Simulation summary

adsorbate-free Ir(111), surface Ir atom (bonded to 9 Ir, and to Cl of the adsorbate; level with the adsorbate-free surface's top heavy atom; one of 5 alike) beside the adsorbed product of the step MoCl5 → MoCl4* + Cl*, adsorbate coverage of 0.98 per nm² by r2SCAN+rVV10 (remark: the product may have lower forms) => shortest bond length Ir-Ir 2.64 Å, longest bond length Ir-Ir 2.78 Å, bond length Ir-Cl (to the adsorbate) 2.51 Å